Formula  Symmetry  Theory  Remark  Magnetic moment [Bohr magnetons per atom]
monoclinic PmScSiO5  C2/c, no. 15  r²SCAN+rVV10  4f moments left out  0.00
trigonal Hf2NbFe  P-3m1, no. 164  DFT-r2SCAN  the magnetic order is undecided  0.43
hexagonal ScHf2N  P6_3/mmc, no. 194  DFT-r2SCAN  -  0.00
monoclinic Mn2AlO2F3  Cc, no. 9  r²SCAN+U  -  0.00
Rh2Al2Bi  C2/m  r²SCAN+rVV10  -  0.00
monoclinic CeVO4 (cerium vanadate)  P2_1/m, no. 11  DFT-r2SCAN  the magnetic order is undecided  0.17
triclinic Nb2SeO6  P1, no. 1  r²SCAN+rVV10  -  0.00
tetragonal PaMn2Ga2  I4/mmm, no. 139  DFT-r2SCAN  -  0.00
monoclinic Tl2Hg3Te4  C2/c, no. 15  r²SCAN+rVV10  -  0.00
orthorhombic Rh2SiSe5  Pnnm, no. 58  r²SCAN+rVV10  -  0.00
rhombohedral Mn2CrOsO6  R3, no. 146  r²SCAN+U  -  1.00
tetragonal CaTiC  P4/nmm, no. 129  DFT-r2SCAN  -  0.00
tetragonal Li4Y3InF16  P-4, no. 81  DFT-r2SCAN  -  0.00
triclinic BaAuInO4  P-1, no. 2  DFT-r2SCAN  -  0.00
tetragonal Rh3Si  I-4, no. 82  DFT-r2SCAN  the magnetic order is undecided  0.14
cubic Hg4PoS3  P-43m, no. 215  r²SCAN+rVV10  -  0.00